Ta2Se [P4/nmm, No. 129], Fe_Ta (14-fold site), 1/16 substitution; r2SCAN+D3(BJ); substitution energy 1.17 eV
GaIn2P3 [Pmm2, No. 25], Ge_P (site 4 of 4), 1/12 substitution; vdW-DF-C09 (remark: doubtful); net spin moment of the cell 0.000 μB; largest spin moment on one atom 0.000 μB
CuZnPt7 [P312, No. 149]; DFT-PBEsol; volume 14.5 Å³/atom
ordered Hf0.875Zr0.125N [P-1, No. 2], S_N (site 3 of 4), 1/16 substitution; hybrid DFT (HSE06) (remark: doubtful: it includes the strain energy of another functional's geometry); substitution energy 2.67 eV
Pd3AuBi2Sb6 [R-3], P substituting for Bi, 1 in 8; DFT-PBEsol; density of states within about 0.4 eV of the Fermi level 0.400 states/eV per atom
GaNi4Ta [C2/m, No. 12], (100) facet, 8.5 Å thick film; vdW-DF3-opt1; density of states within about 0.2 eV of the Fermi level 0.661 states/eV per atom
Au3PtSc4 [Pmmm, No. 47], neutral V_Sc (next to 4 Au and 4 Pt), calculated in a cell of 32 atoms; hybrid DFT (HSE06); density of states within about 0.4 eV of the Fermi level 0.517 states/eV per atom
FrCdCl3 [P63/mmc], Se substituting for Cl, 1 in 18; DFT (r2SCAN); substitution energy 2.74 eV
GaCuNiLa [R3m, No. 160], (11-20) facet, 10.5 Å thick film; DFT (r2SCAN); surface energy 1.28 J/m2
GaB2As2Sb [Imm2, No. 44]; PET-MAD-S 1.6 (machine-learned potential); bulk modulus 94 GPa
Ag2HgGeSSe3 [Cm]; DFT (LDA); calculated band gap 0.00 eV
In2Sc3Te6 [C2/m, No. 12], (110) facet, 17.8 Å thick film; r2SCAN+D3(BJ)-ATM (remark: doubtful: it includes the strain energy of another functional's geometry); surface energy 0.49 J/m2
AlGa3P3As [Pmm2, No. 25], neutral As_P (site 4 of 6), 32-atom cell, chemical potentials of the pure elements; SevenNet-l3i5 (machine-learned potential); formation energy 0.24 eV
AlB2-type HfB2, Fe_Hf, 1/8 substitution; DFT (r2SCAN); lattice constant a 3.114 Å; lattice constant c 3.439 Å; mean distance from the doped site to its 12 nearest neighbours 2.466 Å; change in volume per atom -2.328 %
RuMgSi4 [Fmmm, No. 69], neutral Si_Ru, calculated in a cell of 24 atoms; DFT (r2SCAN); mean outward shift of the defect site's first shell of neighbours 0.044 Å; largest shift of a host atom 0.095 Å
LaScP [I4/mmm]; PET-OMat-S (machine-learned potential); bulk modulus 68 GPa
NiCa6As2 [P-62m, No. 189], (10-10) facet, 6.8 Å thick film; DFT (r2SCAN); work function 2.64 eV
BiInSe3 [Pnma], (010) surface, 8.2 Å film; hybrid DFT (HSE06); ionization energy 6.32 eV
InKSbH [R3m, No. 160]; DFT-PBEsol; lowest optical phonon at the zone centre (negative if imaginary) 76.13 cm⁻¹
ZrTaAlC [P63mc], (10-10) surface, 10.9 Å film; DFT (r2SCAN); mean distance to the nearest neighbour 2.338 Å; distance between the film's outermost nuclei 9.688 Å; shortest distance between two atoms 2.107 Å
AlGaS3 [Pnma, No. 62], neutral Al_Ga, calculated in a cell of 40 atoms; r2SCANh; calculated widest gap near the Fermi level 3.870 eV; calculated gap between filled and empty levels 3.870 eV
Al2In3P2As3 [Imm2, No. 44], neutral As_i, calculated in a cell of 30 atoms; r2SCAN+D3(BJ) (remark: doubtful: the moment doesn't fit the electron count, so bands are partly filled on this k-mesh); net spin moment of the cell 0.501 μB; largest spin moment on one atom 0.090 μB
CuAlSe2 [P42/m], (101) surface, 16.7 Å film; PBEsol+D3(BJ); electron affinity 3.61 eV
Hg3CdGe2Te8 [C2, No. 5]; DFT (r2SCAN); calculated band gap 0.90 eV
NiCaSi2 [C2/c, No. 15], Pb_Si (4-fold site), 1/16 substitution; DFT (LDA) (remark: doubtful: it includes the strain energy of another functional's geometry); substitution energy 1.75 eV
GaMn3Hf2 [P6_3/mmc, No. 194], (10-10) facet, 12.7 Å thick film; HSEsol; calculated band gap 0.00 eV
Pt2W2NbSi6 [Cm, No. 8]; r2SCAN+SOC; density of states within about 0.4 eV of the Fermi level 0.413 states/eV per atom
Hf3TiCrN4 [Cm]; PBEsol+DMFT; largest lasting moment of a d shell in the paramagnet 1.043 μB; largest instantaneous moment of a d shell 2.227 μB; mass enhancement of the quasiparticles 1.945
Ga4Cu2YCa [Amm2, No. 38], (110) facet, 8.9 Å thick film; r2SCAN+SOC; work function 3.29 eV
tiemannite (HgSe), Mn_Hg, 1/16 substitution; SCAN+rVV10 (remark: doubtful: it includes the strain energy of another functional's geometry); substitution energy -1.24 eV
Co2Sc7Se2 [Imm2, No. 44], Bi_Sc (next to 3 Se), 1/21 substitution; N12; density of states within about 0.4 eV of the Fermi level 0.865 states/eV per atom
Al5Mn2V [I4/mmm, No. 139], Fe_Mn, 1/8 substitution; PBEsol+DMFT; largest lasting moment of a d shell in the paramagnet 2.186 μB; largest instantaneous moment of a d shell 2.700 μB